Calculated properties

Calculations on OH adsorbed on Rh(111) precovered with 11.9 F per nm² (1.01 nm² cell) with optB88-vdW//rev-vdW-DF2 (remark: the same calculation in rev-vdW-DF2 missed its lab check on clean surfaces) yield a formation energy with H2O(g) and H2(g) as reference states of 0.29 eV and an adsorption energy relative to that on the clean surface (positive = destabilized) of 0.33 eV.

With ωB97X-D3(BJ), we obtain for the transition state of the gas-phase ligand exchange Ti(CH3CH(CH3)O)4 + Si2H6 → TiH(CH3CH(CH3)O)3 + CH3CH(CH3)OSiH2SiH3 (along the singlet reaction coordinate) a length of the forming Si–O bond of 1.86 Å and a Mayer bond order of the forming Si-O bond of 0.60.

With PBEsol on HSE06 geometries, we obtain for a Mg_{Hf}-V_{O} pair in ferroelectric orthorhombic HfO2 (charge +1, spin 1/2, on the O site with 3 Hf at a mean 2.10 Å, about C1 symmetry, nucleus: O with 3 Hf at 2.04 to 2.23 Å, 2.56 Å from the atom with the most spin) (remark: this charge is never the stable one; the electron may be partly the host's own) a ¹⁷O isotropic hyperfine coupling constant of -9.91 MHz, an anisotropic ¹⁷O hyperfine coupling constant b (A∥ = a + 2b) of -20.1 MHz, a ¹⁷O NQCC of 1.85 MHz and a net spin within the atom's Voronoi cell of 0.128 electrons.

Calculations on V_OH defect (one H inside an O vacancy) in a-In-Si-Zn-O with In:Si:Zn = 3:1:2 (H bound to Zn/In at 1.78/1.78 Å, q = +1, no O closer to H than the one at 2.64 Å) with r2SCAN (remark: a learned potential made the glass; this method's wavenumbers just missed their lab check) yield a largest harmonic wavenumber of the hydrogen vibrations of 1625 cm^-1 and a Bader charge on H of -0.40 e.

Calculations on gaseous GeHI2 (name: diiodogermyl radical) with binary-encounter-Bethe (BEB) theory on Hartree-Fock orbitals with an ωB97M-V threshold (remark: this method missed its lab check) yield a peak value of the total electron ionisation cross-section Q_ion of 14.3 Å².

Calculations on tetragonal (P42/nmc) Hf0.5Zr0.5O2 with Sr on 3.12% of the cation sites and compensating vacancies on 1.56% of the O sites (clamped to the polar phase's (001) plane at 0% biaxial strain, in its own lowest orientation, one quasi-random Zr16Hf15SrO63 cell) with HSE06 on r2SCAN+rVV10 geometries (remark: not checked against measurements; the tetragonal cell is distorted, and is tetragonal only on average) yield a highest occupied state relative to that of the polar Pca2_1 film (anion alignment) of 0.00 eV and a conduction-band offset relative to the polar Pca21 film (anion-aligned) of 0.47 eV.

Calculations on a Zn atom (bonded to 5 O at 1.98 to 2.49 Å) in amorphous InZnO_x (In/Zn = 5/1) (undefected host, quenched structure no. 7) with LAK on r2SCAN geometries (remark: such values missed their lab check; a learned potential made the glass) yield a ⁶⁷Zn quadrupolar coupling constant C_Q of -17.2 MHz.

Calculations on vacancy-assisted calcium migration in Nb2N (space group P-31m) (at a Nb lattice site with a paired Nb vacancy, rich limits bounded by the pure elements or by spontaneously forming vacancies, no competing compounds included) with optB86b-vdW on r2SCAN geometries (remark: the same calculation in r2SCAN missed its lab check; diffusion in real samples may be far faster) yield an activation energy for diffusion including vacancy formation in the niobium-rich limit of 6.24 eV and an activation energy for diffusion including vacancy formation in the nitrogen-rich limit of 4.66 eV.

Calculations on the second transition state in the aqueous cleavage of the Si-N bond of Si(NH2)(OH)2-N(SiH3)2 (a cluster model of silicon nitride) by F⁻ with NH4⁺ (3 further explicit waters, etchant at 1 mol/L, its parts already together, associative path; at this point: Si-O forms and H transfer) with B3LYP-D4/C-PCM yield a r(Si–N_leaving) of 1.796 Å, an imaginary frequency magnitude of 66 cm^-1, a length of the forming Si–O bond of 2.735 Å and a ∠(incoming group···central atom–leaving group) of 90 °.

With harmonic transition-state theory on r2SCAN+rVV10//rev-vdW-DF2, we obtain for the reaction Al(N(CH3)2)(EtCp)* → Al(N(CH3)2)* + (EtCp)* on Al/Ni-terminated NiAl(110) (remark: the same calculation in rev-vdW-DF2 missed its lab check on barriers; no saddle was found on the path) a log10(kf/s⁻¹) at 200 °C of 4.9, a log10(kf/s⁻¹) at 300 °C of 6.6, a log10(kf/s⁻¹) at 400 °C of 7.9 and a log10 of the reverse rate constant in s⁻¹ at 300 °C, per site at unit coverages of 10.1.

With r2SCAN on HSE06 geometries, we obtain for Sc on Hf's site next to Y on Hf's site in HfZrO4 (space group Pc) (polar orthorhombic phase, Hf and Zr in alternate (001) planes, charge -1, spin 1/2, about C1 symmetry, nucleus: O with 1 Hf at 2.08 Å, 1 Sc at 2.19 Å, 1 Zr at 2.22 Å and 1 O at 2.33 Å, 2.33 Å from the atom with the most spin) (remark: this charge is never the stable one) a ¹⁷O NQCC of -5.79 MHz and a net spin within the atom's Voronoi cell of 0.398 electrons.

Calculations on the band of the Hf-N stretch of N bonded to two C and Hf (one mode per cell) at the reacting site after the step Hf(NEtMe)4 → Hf(NEtMe)3* + NEtMe* on clean p(2×2)-reconstructed Ge(100) surface with asymmetric dimers (simulation cell of 1.3 nm²) with r2SCAN+rVV10 (remark: not checked against measurements; the product may have lower forms) yield an IR intensity per cell with the field normal to the surface of 5.5 km/mol.